Simulation summary

r2SCAN+D4 predicts that trigonal AlSi3Te6 (space group P312, trigonal) has a heat of formation of -0.15 eV per atom.